Computed values

With r²SCAN+rVV10, we obtain for an N atom (bonded to 2 C and Zr; accepting an H bond from O) of intact adsorbed ZrCp(NMe2)3 on am-Al$_{2}$O$_{3}$ with a surface OH concentration of 7.2 per nm² (surface concentration Γ = 0.45 nm⁻²) (remark: one small patch, and a learned potential made the glass; the surface is metastable, as it has a lower form; at best metastable, as a reacted form is lower; a bond of the surface opens) a shortest bond length N-C of 1.45 Å, a longest bond length N-C of 1.46 Å, a bond length N-Zr of 2.08 Å, a hydrogen-bond length from H to its acceptor (accepted from O) of 1.90 Å and a height above the adsorbate-free surface's top heavy atom of 1.4 Å.